Calculated properties

PBE run on B2 RuV in Pm-3m finished: density = 9.28 g/cc, energy relative to the most stable decomposition products = -12 meV per atom, atomisation energy per atom = 6.30 eV atom⁻¹, Fermi-level density of states = 1.42 per eV per atom
r²SCAN run on trigonal O6SrU2 in P3_112 finished: density = 9.03 g/cc, energy relative to the most stable decomposition products = 41 meV per atom, atomisation energy per atom = 6.83 eV atom⁻¹
r²SCAN run on cubic AlRh2Sc in Fm-3m finished: density = 7.80 g/cc, energy relative to the most stable decomposition products = -40 meV per atom, atomisation energy per atom = 5.79 eV atom⁻¹, Fermi-level density of states = 0.12 per eV per atom
r²SCAN run on hexagonal AgSnSr in P6_3/mmc finished: density = 6.02 g/cc, atomisation energy per atom = 3.15 eV atom⁻¹, Fermi-level density of states = 0.51 per eV per atom
r²SCAN run on tetragonal Dy4Se7 in P-4m2 finished: density = 7.57 g/cc, energy relative to the most stable decomposition products = 48 meV per atom, Fermi-level density of states = 0.09 per eV per atom
r²SCAN+U run on monoclinic Mn2NiO6Y in Pc finished: density = 5.69 g/cc, Fermi-level density of states = 0.06 per eV per atom
r²SCAN run on cubic Fe7Ge in Fm-3m finished: density = 7.90 g/cc, energy relative to the most stable decomposition products = 82 meV per atom, atomisation energy per atom = 4.54 eV atom⁻¹, Fermi-level density of states = 0.64 per eV per atom
r²SCAN run on tetragonal Rh2SnTi in I4/mmm finished: density = 9.96 g/cc, atomisation energy per atom = 5.49 eV atom⁻¹, Fermi-level density of states = 0.382 per eV per atom
r²SCAN run on trigonal Ba3O9ThZr2 in P321 finished: density = 6.67 g/cc, energy relative to the most stable decomposition products = 46 meV per atom, atomisation energy per atom = 6.84 eV atom⁻¹
r²SCAN run on tetragonal LiBH4 (lithium tetrahydridoborate) in P4_2/nmc finished: density = 0.78 g/cc, energy relative to the most stable decomposition products = 31 meV per atom, atomisation energy per atom = 3.19 eV atom⁻¹ [lab value: LiBH4 (Pnma): density = 660 kg/m³ (298 K)]
r²SCAN run on cubic AuCu4Y in F-43m finished: density = 10.16 g/cc, energy relative to the most stable decomposition products = -17 meV per atom, atomisation energy per atom = 4.20 eV atom⁻¹, Fermi-level density of states = 0.55 per eV per atom
r²SCAN+rVV10 run on orthorhombic MnSO4 (manganous sulfate) in Cmcm finished: density = 3.54 g/cc, energy relative to the most stable decomposition products = -79 meV per atom, atomisation energy per atom = 4.76 eV atom⁻¹ [lab value: density = 3.46 g/cm³ (α, X-ray density, from lattice constants)]
r²SCAN run on rhombohedral I9K3Mn2Na2 in R3 finished: density = 2.98 g/cc, energy relative to the most stable decomposition products = 85 meV per atom, atomisation energy per atom = 2.64 eV atom⁻¹
r²SCAN run on monoclinic Na2O4Zn3 in C2/m finished: density = 4.56 g/cc, energy relative to the most stable decomposition products = 8 meV per atom, atomisation energy per atom = 3.58 eV atom⁻¹
r²SCAN+rVV10 run on HgPt(CN)2 in I4/mmm finished: density = 7.73 g/cc, energy relative to the most stable decomposition products = 510 meV per atom, atomisation energy per atom = 4.85 eV atom⁻¹
r²SCAN run on triclinic Fe5O9Tl3 in P-1 finished: density = 7.12 g/cc, atomisation energy per atom = 4.59 eV atom⁻¹
r²SCAN run on hexagonal Au4BiCe in P6_3mc finished: density = 14.31 g/cc, energy relative to the most stable decomposition products = 37 meV per atom, atomisation energy per atom = 3.79 eV atom⁻¹, Fermi-level density of states = 0.15 per eV per atom
r²SCAN run on triclinic AgN2O4Tl in P1 finished: density = 4.93 g/cc, atomisation energy per atom = 3.51 eV atom⁻¹
r²SCAN+U run on monoclinic Mn2Na3O5 in C2/m finished: density = 4.10 g/cc, energy relative to the most stable decomposition products = 25 meV per atom
r²SCAN run on tetragonal CeIrLiSi2 in P4/nmm finished: density = 7.38 g/cc, energy relative to the most stable decomposition products = -7 meV per atom, atomisation energy per atom = 5.25 eV atom⁻¹, Fermi-level density of states = 0.41 per eV per atom
r²SCAN run on monoclinic Cu2Mn3O8 in C2/m finished: density = 5.36 g/cc, energy relative to the most stable decomposition products = 12 meV per atom, atomisation energy per atom = 4.70 eV atom⁻¹ [lab value: density = 5.23 g/cm³ (monoclinic, single crystal, directly measured density, not X-ray)]
r²SCAN+rVV10 run on rhombohedral In2Nb3S6 in R32 finished: density = 4.92 g/cc, energy relative to the most stable decomposition products = 13 meV per atom, atomisation energy per atom = 5.12 eV atom⁻¹, Fermi-level density of states = 0.27 per eV per atom
r²SCAN run on orthorhombic Co3S5Se in Pmn2_1 finished: density = 5.15 g/cc, energy relative to the most stable decomposition products = 20 meV per atom, atomisation energy per atom = 3.92 eV atom⁻¹, Fermi-level density of states = 0.33 per eV per atom
r²SCAN run on tetragonal Ba2Ge2MgZn in P-4m2 finished: density = 5.13 g/cc, energy relative to the most stable decomposition products = 35 meV per atom, atomisation energy per atom = 3.09 eV atom⁻¹, Fermi-level density of states = 0.11 per eV per atom